Simulation summary

Q: What does ωB97M-V//ωB97X-D3(BJ) give for the gas-phase dissociative electron attachment e⁻ + RhMeF2 → RhF2 + CH3⁻ (remark: not checked against measurements)?
A: The thermochemical threshold energy at 0 K is 1.67 eV.

Q: What does DFT-r2SCAN give for nitrogen incorporated in place of oxygen in an amorphous Ga-Zn-O network (Ga-to-Zn ratio of 5 to 1) (O site, d(Ga–O) = 1.82, 1.84, 1.95 Å in the defect-free cell) (remark: a learned potential made the glass; not checked against measurements, and a related check on crystals missed; one site in one model; may include the glass's own relaxation; includes a lasting rearrangement of the glass)?
A: The transition level above valence band (+1/-1) is 1.60 eV.

Q: What does rev-vdW-DF2 give for gaseous W2(O2CCF3)4 in the saturated vapor over solid W2(O2CCF3)4 (molecules joined by long bonds, space group P-1, 1 formula unit per primitive cell, hypothetical packing copied from the Mo analogue) (remark: this method missed its lab check on differences between like compounds; melting and decomposition are ignored; this method overstates metal-organics' vapor pressures, on average over tenfold; a very soft mode may overstate the entropy and pressure; this functional's sublimation energies depend on the pseudopotentials)?
A: The mole fraction (at the temperature where the vapor pressure is 1 Torr) is 1.

Task: estimate the r2SCAN with a full core hole result for an O atom (neighbours Ga at 1.87 Å (which has 4 O), Ga at 1.95 Å (5 O), In at 2.16 Å (5 O), Zn at 2.24 Å (6 O)) in amorphous indium gallium zinc oxide with an atomic ratio of In:Ga:Zn = 2:2:1 (undefected host, quenched structure no. 3, broadening width 1 eV, energies corrected to reproduce the experimental peak in ZnO) (remark: not checked against measurements; a learned potential made the glass).
Answer: peak cross-section of the O K-edge absorption (1st of 3 peaks) 1.25 Mb, peak cross-section of the O K-edge absorption (2nd of 3 peaks) 0.81 Mb and peak cross-section of the O K-edge absorption (3rd of 3 peaks) 0.38 Mb